According to GFN1-xTB (tight binding), ordered Al0.5Ga1.5O3 [Cm] has a volume of 11 Å³/atom.
According to PBEsol, ordered Sc0.5In0.5N [R-3m] (ε_biax = -2% in the (0001) plane) has a strain normal to the (0001) plane of 1.154 %.
According to GW (G₀W₀@LDA), rock-salt KCl [Fm-3m] has a computed band gap of 8.0 eV. As measured, KCl (Fm-3m) has a band gap of 8.68 eV (from Wannier series limit, n=1 and 2 lines, optical exciton series).
At the PBEsol level, VIr2NbO8 [Pm] shows a mean distance from the Ir site to its 6 nearest neighbours of 1.985 Å.
According to r²SCAN, B3AlP2Sb2 [Amm2] (+3.6% shear strain between [100] and [010]) has a density of states within about 0.2 eV of the Fermi level of 0.147 states/eV per atom, an energy relative to the unstrained cell of 3.054 meV/atom and a shear stress of 1.652 GPa.
According to PBE, ordered GeS0.5Se0.5 [R-3m] has a volume of 22 Å³/atom.
According to PBEsol, Li3As [P63/mmc] (remark: without LO-TO splitting) has a top optical phonon of 464 cm-1.
According to PBE+D4, c-boron nitride (ε_biax = -1% in the (001) plane) has an energy relative to the unstrained cell of 3.524 meV/atom and a mean in-plane stress, positive in tension of -9.316 GPa.